compound, theory, remark, Δ_rE for separately adsorbed species [eV]
MoO2Cl2* + BH2* → MoO2Cl* + BH2Cl* on Mo(110), r²SCAN+rVV10//rev-vdW-DF2, this method puts whole depositions too far uphill, 0.63